## Si5C2Ge3 (R3m), at 6 GPa
HSE results
density of states within about 0.2 eV of the Fermi energy: 0.097 states/eV per atom